DFT results

At the CCSD(T) embedded in RPA+ level, interstitial nickel diffusion in rhombohedral LaAlO3 (+2 charge state) (remark: At the highest saddle the closed shell isn't the lowest electronic state; If the spin changes on the way, to 2 unpaired electrons, the barrier in r2SCAN could be as low as 2.36 eV; If the spin changes on the way, to 2 unpaired electrons, the barrier in HSE06 could be as low as 2.08 eV; The program warned of embedding_open_shell_cut; this method missed its lab check) shows an energy barrier to migration along [1 2 -1] of 3.24 eV. At the HSE06 hybrid DFT level, the boron–vacancy pair moving on the carbon sublattice in diamond-cubic C (-1 charge state, unpaired electrons: 2) (remark: this method missed its lab check) shows a migration energy barrier for 3D percolation of 4.47 eV. According to RPA+ on HSE06's orbitals, interstitial ruthenium diffusion in zinc-blende ZnSe (+2 charge state) (remark: The program warned of excitonic_instability at the lowest form or on the highest hop, so an electronic state may not be the lowest; At the highest saddle the closed shell isn't the lowest electronic state; If the spin changes on the way, to 2 unpaired electrons, the barrier in r2SCAN in the smaller cell could be as low as 1.50 eV; If the spin changes on the way, to 4 unpaired electrons, the barrier in r2SCAN could be as low as 1.34 eV; this method missed its lab check) has a migration energy barrier for 3D percolation of 2.49 eV. According to HSE06 hybrid DFT, the nitrogen–vacancy pair moving on the carbon sublattice in 3C-SiC (+2 charge state, unpaired electrons: 1) (remark: this method missed its lab check) has a migration energy barrier for 3D percolation of 4.47 eV. According to r2SCAN meta-GGA, W migration by the interstitial mechanism in HfO2 in Pca21 (polar orthorhombic, charge +6) has a migration energy (Em) parallel to [0 0 1] of 2.56 eV, a diffusion barrier in the (0 1 0) plane (upper limit) of 2.71 eV and an Em (3D, upper bound) of 3.10 eV. According to r2SCAN meta-GGA, In migration by the vacancy mechanism in BN in F-43m (zinc-blende, on B's site, paired with a vacancy of B, charge -3) has a migration energy (Em) for three-dimensional transport of 3.45 eV and a highest TS energy among impurity hops of 0.07 eV. According to HSE06 hybrid DFT, interstitial gold diffusion in rutile TiO2 (+3 charge state) (remark: The test that the top is a first-order saddle didn't settle) has a migration energy (Em) parallel to [0 0 1] of 0.93 eV. According to r2SCAN meta-GGA, F migration by the interstitial mechanism in SnO2 in P42/mnm (rutile, charge +1) has a migration energy (Em) parallel to [1 1 0] of 1.61 eV and an Em (3D, upper bound) of 2.02 eV.